Calculated properties

Crystal, Space group, Case, Theory, Remark, Result
o-HfO2, Pca21, "carbon-titanium pair (C_O–Ti_Hf), most stable geometry for each charge state", r²SCAN, its two charges lie on unlike sites or axes; not checked against measurements, (2+/2−) level relative to the valence band maximum 2.46 eV; pressure coefficient of the (+2/-2) transition level relative to the valence band maximum 7 meV/GPa; pressure coefficient of EC − ε(+2/-2) 4 meV/GPa
amorphous InGaZnO4 of low density (5.24 g/cm³), -, "In atom (bonded to 6 O; 3.58 Å from the defect) at an O vacancy holding one H (charge -1; as H on metal; the missing O was bonded to 1 In, 1 Ga and 1 Zn; nearest metals Ga at 1.7 Å, Zn at 1.9 Å, Zn at 2.9 Å, In at 3.2 Å and In at 3.6 Å)", LAK on r2SCAN geometries, "such values missed their lab check, which had only other elements; a learned potential made the glass; it may ionize in a larger cell; metals trap two of the electrons, and in HSE06 such forms are almost never as stable as charge +1; the sign means little, as η is near 1", ¹¹⁵In C_Q -179 MHz
interstitial O segregated to the Al3Sc(111)/WC-structured TaN(0001) interface with Ta termination of the TaN, -, "solute coverage 1 atom per 0.87 nm², 1:4 coincidence cell, 0° rotation, TaN strained -1.6% and -1.6%", r²SCAN, "not checked against measurements; an idealized interface, with no sites tried inside the TaN; the host has moments that may be an artifact; the conductor would break within itself first", "free-surface segregation energy from an interstitial site in bulk Al3Sc (negative if bound), solute on the TaN fracture surface -2.57 eV"
"AsH3 on a (2×1)-O overlayer at threefold hollows on Mo(110), θ_O = 1/2 ML", -, "undissociated, 0.89 molecules/nm²", rev-vdW-DF2, "at best metastable, as a reacted form is lower in r2SCAN+rVV10", "min. d(As–Mo), adsorbate As to surface Mo 2.66 angstrom"
single N-for-O substitution in an amorphous oxide with cation composition In:Ga:Zn = 1:1:4, -, "oxygen site, original nearest neighbors: Ga 1.82 Å, Zn 1.90 Å, Zn 1.94 Å", DD-PBE0, "a learned potential made the glass; not checked against measurements, and a related check on crystals missed; a single hole may be bound too weakly; one site in one model", donor ionization energy (+/0) 1.29 eV; (0/−) level's depth below the conduction band minimum 0.88 eV; (+/0) level relative to the valence band maximum 2.00 eV; acceptor ionization energy (0/−) 2.41 eV
polar orthorhombic (Pca21) Hf0.5Zr0.5O2 with La on 6.25% of the cation sites and compensating vacancies on 1.56% of the O sites, -, "(001) film at -3% biaxial strain, one quasi-random Hf15Zr15La2O63 cell, uniform polarization reversal with the polar and spacer layers swapping roles", r2SCAN+rVV10, this method missed its lab check; real films switch at far lower fields, "intrinsic coercive field for forward switching, from the steepest slope of the energy path 12.1 MV/cm; Ec,int from the path's maximum slope, backward direction 5.8 MV/cm"
gaseous Ni(C2Me2)(CO)2, -, name: (2-butyne)dicarbonylnickel, B2GP-PLYP-D3(BJ)//ωB97X-D3(BJ), not checked against measurements; the double hybrid and the other functionals disagree, vertical ionization potential 9.24 eV; adiabatic ionization potential 8.76 eV
"Si2H6* dissociation to SiH3SiH2* and H* on CH3CH(CH3)O-precovered (4.4 nm⁻²), Si-terminated C54-TiSi2(111)", -, lateral cell area: 1.36 nm², r2SCAN+rVV10//rev-vdW-DF2, "the same calculation in rev-vdW-DF2 missed its lab check on clean surfaces' barriers; the layer has a lower arrangement that the search missed; the surface itself rearranges; counts from the reactant's rearranged layer; the top may be too high, as its layer is in a higher form than the reactant's; the search may have missed a lower arrangement of the layer; the barrier may be far too high, as the top wasn't joined to the reactant; no saddle, as the path falls straight to the products; further bonds break past the saddle", "highest energy on the proposed pathway, relative to the vapor-phase reactant 0.60 eV"
perovskite LaScO3, -, "(001) film at -3% biaxial strain, space group P21/m, pseudocubic axes a ≤ b, single domain at 0 K and fixed strain", GGA-PBEsol, not checked against measurements, isotropic average of the static dielectric tensor 29.6; static dielectric constant εs normal to the film plane 36.9; zero-frequency relative permittivity along a 24.4; static permittivity in the b direction 27.7; static k value in the c direction 36.9
the reaction C2H2* → 2 CH* on Si/Ti-terminated Ti5Si3(0001), -, -, harmonic transition-state theory on r2SCAN+rVV10//rev-vdW-DF2, "the same calculation in rev-vdW-DF2 missed its lab check on barriers; the saddle has no imaginary mode on a rigid slab; run without spin, with rev-vdW-DF2's change with spin added; the program warned about an electronic state; the barrier may be too low, as DFT didn't follow the whole path", log10 of the reactive sticking coefficient at 300 °C 0.0
Si, -, "germanium interstitial (Ge_i), total spin moment of 0 μB in the 0 charge state and 1 μB in the -1 charge state", HISS, -, configuration coordinate displacement ΔQ for the 0/-1 transition 1.07 amu^½ Å; maximum atomic displacement between charge states 0 and -1 0.07 angstrom
gaseous CCl2Br2, -, name: dibromodichloromethane, PBE0-D3(BJ)//ωB97X-D3(BJ), -, vertical ionization potential 10.24 eV
GaN, -, "lanthanum at the gallium position (La_Ga), neutral defects at 1e20 cm⁻³", r2SCAN + T-matrix and Boltzmann transport, this method missed its lab check, ⟨τph-def⁻¹⟩ at 1 THz (IFC perturbation only) 0.29 ns⁻¹; ⟨τph-def⁻¹⟩ at 1.5 THz (IFC perturbation only) 1.7 ns⁻¹; ⟨τph-def⁻¹⟩ at 2 THz (IFC perturbation only) 7.5 ns⁻¹; ⟨τph-def⁻¹⟩ at 3 THz (IFC perturbation only) 140 ns⁻¹; ⟨τph-def⁻¹⟩ at 4 THz (IFC perturbation only) 86 ns⁻¹; ⟨τph-def⁻¹⟩ at 6 THz (IFC perturbation only) 36 ns⁻¹
bond scission of adsorbed SiH3SiHSiH3 that gives SiH3SiH* and SiH3* on the Si-terminated (10-12) surface of NbSi2, -, -, r2SCAN+rVV10//rev-vdW-DF2, not checked against measurements, reaction energy with each species adsorbed separately -0.68 eV
(101) surface of α-cristobalite SiO2 with 4.9 Q³ silanols per nm², -, "reaction O-H* + Si2Cl6 → O-SiCl3* + SiHCl3 (first ligand exchange; SiCl3 = trichlorosilyl), lateral cell size 1.63 nm²", HSE06-D3(BJ)//r2SCAN+rVV10, not checked against measurements, "E_ads before reaction (negative = bound) -0.69 eV; energy of reaction ΔEr (reactants and products both separated) -1.32 eV; reaction energy ΔE at the best site sampled, with reactants and products at infinite separation -1.43 eV; ΔE_rxn from separated reactants to products still adsorbed on the surface -1.73 eV; desorption energy of the gas-phase product 0.41 eV"
"Si0.5Ge0.5(100) with Si–OH and Ge–H on every dimer, alternating sides along the dimer row", -, "C atom (in CH3; bonded to 3 H, and to Si of the surface) of reacted InMe3 (split into C2H6In (on Ge and O) and CH3 (on Si)), adsorbed at an areal density of 0.82/nm²", r2SCAN ΔSCF on r2SCAN+rVV10 geometries, not checked against measurements; one random arrangement of the alloy; other products may be lower, shift in carbon 1s binding energy from that of carbon bonded to 3 H and In in trimethylindium vapour -1.01 eV; initial-state part of the C 1s shift (relative to C bonded to 3 H and In in gaseous InMe3) 0.48 eV; final-state (screening) part of the C 1s shift (relative to C bonded to 3 H and In in gaseous InMe3) -1.49 eV
gas-phase reaction HfCl3(OtBu) → HfCl2(OtBu) + Cl, -, -, a collision-limit estimate on ωB97M(2)//PBE0-D3(BJ), not checked against measurements, upper limit of log10 k∞ (k∞ in s⁻¹) at 200 °C -38.8; upper limit of log10 k∞ (k∞ in s⁻¹) at 300 °C -29.0; upper limit of log10 k∞ (k∞ in s⁻¹) at 400 °C -22.1
clean NiAl(110), -, "surface Ni atom (bonded to 6 Al and 4 Ni, and to Al of the adsorbate; 0.2 Å below the adsorbate-free surface's top heavy atom) beside intact adsorbed AlMe2(OiPr), adsorbed at an areal density of 1.08/nm²", r2SCAN ΔSCF on r2SCAN+rVV10 geometries, "its lab check passed, but had no case like this", Fermi-referenced Ni 2p3/2 XPS binding energy calibrated to a single measured peak 852.90 eV; ΔEB(Ni 2p3/2) relative to the substrate line 0.03 eV; initial-state Ni 2p3/2 chemical shift referenced to the substrate signal -0.01 eV; Ni 2p3/2 core-level shift from the substrate line (final-state part only) 0.04 eV
clean ruthenium (0001) surface, -, "(cyclopentadienyl)tris(dimethylamido)hafnium adsorbed on a full inhibitor layer of 1-hexyne (bound by BuCCH → C6H9* + ½ H2; 6.3 per nm²), less one molecule per cell,, at a gas pressure of 10 Pa, in a 1.57 nm² simulation cell", transition-state theory on optB88-vdW//r2SCAN+rVV10, not checked against measurements; with estimated vibrations, "log10(equilibrium coverage) of the molecularly adsorbed species at 250 °C, as a fraction of sites and with reactions neglected -8.6"
polar Pca2₁ phase of Hf0.5Zr0.5O2 with 6.25 cat.% Ga and compensating vacancies on 1.56% of O sites, -, "(001) growth plane, +2% biaxial strain, disorder represented by a single quasi-random Hf15Zr15Ga2O63 supercell", GGA-PBEsol, not checked against measurements, "average low-frequency dielectric constant at constant strain 28.0; out-of-plane static dielectric constant at fixed strain 29.9; average high-frequency dielectric constant ε∞ 5.25; low-frequency dielectric constant along [100], the long axis, at constant strain 22.3; static dielectric tensor component ε22 at constant strain 31.8; polar-axis (c) static dielectric constant, strain-clamped 29.9"
the gas-phase dissociation MoPhF5⁻ → MoF5⁻ + Ph, -, -, ωB97M-V//ωB97X-D3(BJ), not checked against measurements, ΔE of dissociation at 0 K 1.94 eV
the gas-phase dissociative electron attachment e⁻ + AuBr2 → AuBr⁻ + Br, -, -, r2SCAN-D4//ωB97X-D3(BJ), not checked against measurements, thermochemical threshold Eth(0 K) 0.42 eV
Cu_6 supported on non-terminated Ge(100) with a p(2×2) buckled-dimer structure, -, "lowest-energy geometry found, no chemical reaction with the support", r2SCAN+rVV10, this method missed its lab check, "per-atom energy with the bulk metal as zero 0.71 eV; average energy per atom needed to remove all atoms of the cluster from the surface to vacuum as free atoms 3.42 eV; fragmentation energy, N → 4 + 2 atoms, both fragments adsorbed 0.13 eV; fragmentation energy, N → 3 + 3 atoms, both fragments adsorbed 0.54 eV"
GaAs, F-43m, "Si solute atom at an As lattice site, coherent TB on (111),, rotational twin, -1 charge state, energy zero at its bulk site on the lower-energy side of the polar interface", PBEsol on rescaled r2SCAN geometries (VASP), not checked against measurements; uncertain by about 0.005 eV from the potential step across the fault, "site energy ΔE in a hexagonal (h) stacking environment, 1.2 Å from the centre of the planar defect towards the cation-terminated face 0.020 eV; E_site (cubic stacking, 2.1 Å from the fault midplane toward the anion face) 0.008 eV; segregation energy in a cubic-stacked layer 4.5 Å from the fault centre towards the cation face -0.001 eV"
gas-phase reaction AlH2(acac) → AlH2 + acac, -, acac: acetylacetonate, a collision-limit estimate on PBE0-D3(BJ) with Lindemann falloff, not checked against measurements, log10 of the upper-bound first-order rate constant (s⁻¹) at 300 °C under 100 Pa of N2 -30.5
amorphous ZrO2, -, "reaction Zr-O + HCl → Zr-Cl + H-O of one molecule with one Zr-O bond, at one 1.94 Å bond picked for a low transition state and for a low product, with the attacked Zr bonded to 6 O, and the leaving O to 2 Zr at an angle of 150° to the bond, in the product", r2SCAN+rVV10, a learned potential made the glass; other bonds change too; the molecule falls apart with no barrier, leaving-group distance d(Zr–O_lg) at the attacked Zr 3.92 angstrom; interatomic distance from the attacked Zr center to the Cl of the reacting molecule 2.59 angstrom; distance of the transferred hydrogen atom from the molecule's chlorine atom 2.01 angstrom; distance of the transferred hydrogen atom from the leaving oxygen atom 0.98 angstrom
Si27C18O45H54 model of porous organosilicate glass (SiCOH) with two methyls for every three silicon atoms, -, "reaction Si-CH3 + NH3 → Si-NH2 + CH4 of one molecule with one Si-CH3 bond, one typical bond, r = 1.84 Å, θ(Si–C–X) = 111°/111°/112°, nearest neighbors of attacked Si: 3 O and 1 C, of leaving C: 3 H and 1 Si", PBE0-D3(BJ) on r2SCAN+rVV10 geometries, the same calculation in r2SCAN+rVV10 missed its lab check on reaction energies; the glass is a bond-switching model, "ΔE_rxn (vs. free molecule + empty glass, by-product removed to the gas phase, negative = favourable) -0.61 eV"
gaseous InO, -, name: indium monoxide, binary-encounter-Bethe (BEB) theory on Hartree-Fock orbitals with an ωB97M-V threshold, not checked against measurements, peak electron-impact total ionization cross section (TICS) 5.53 Å²; electron kinetic energy at the ionisation cross-section peak (E_peak) 83 eV
SiH2SiH2 on the Mo/Si-terminated (110) surface of tetragonal MoSi2, -, -, rev-vdW-DF2, -, Bader net charge Q_ads -0.34 e; ΔΦ (after minus before adsorption) at one adsorbate per 1.25 nm² -0.05 eV; upper end of the adsorbate's harmonic vibrational spectrum 2092 cm^-1
added hydrogen atom in amorphous Mo2C, -, "saddle point that sets the percolation threshold energy in one cell, nearby Mo at 1.78, 1.87 and 1.89 Å, not ZPE-corrected", RPBE on rescaled r2SCAN geometries, not checked against measurements; for H in metallic glasses such barriers are mostly above the measured ones; a learned potential made the glass, "Ea,perm (per atom, vs. H2 gas) 0.64 eV; diffusivity activation energy (Ea) 0.57 eV"
Cl substituting for Mo at the coincidence interface of tetragonal MoSi2(110) with bcc Ta(110), -, "substituting on the most open Mo site, one solute atom per 1.06 nm², matched at 3:7 surface cells, rotated by 24.7°, Ta strained by 1.4% and -3.1%", r²SCAN, "not checked against measurements; an idealized interface, with no sites tried inside the Ta; an atom of the other material was displaced; the solute relaxes over 1 Å off that site", "solute binding energy relative to a substitutional site in bulk MoSi2, negative if bound -5.03 eV"
C + Ta system (two neutral atoms in free space), -, putative electronic ground state, scalar-relativistic r2SCAN, -, energy gap between the two lowest electronic configurations found at 1 Å 0.06 eV; energy gap between the two lowest electronic configurations found at 1.1 Å 0.03 eV; energy gap between the two lowest electronic configurations found at 1.2 Å 0.22 eV; energy gap between the two lowest electronic configurations found at 1.3 Å 0.37 eV; energy gap between the two lowest electronic configurations found at 1.4 Å 0.41 eV; energy gap between the two lowest electronic configurations found at 1.5 Å 0.37 eV